According to PBEsol on HSE06 geometries, a Pb substitutional on Ga in monoclinic Ga2O3 (charge 0, spin 1/2, on the Ga site with 6 O at a mean 2.00 Å, about Cs symmetry, nucleus: Ga with 6 O at 1.92 to 2.08 Å, 6.13 Å from the atom with the most spin, mean of 2 alike) (remark: this charge is never the stable one; the isotropic part lacks core polarization) has an isotropic ⁶⁹Ga hyperfine coupling a of 23.4 MHz and an axial ⁶⁹Ga hyperfine coupling b (A∥ = a + 2b) of 0.20 MHz.
According to PBEsol on HSE06 geometries, a Be substitutional on Ga neighboring a Mn substitutional on Ga in GaN (charge -1, spin 2, about Cs symmetry, nucleus: Ga with 4 N at 1.94 to 1.97 Å, 3.1 Å from the atom with the most spin, mean of 2 alike) (remark: the isotropic part lacks core polarization) has an isotropic ⁶⁹Ga hyperfine coupling a of 26.7 MHz and an axial ⁶⁹Ga hyperfine coupling b (A∥ = a + 2b) of 1.24 MHz.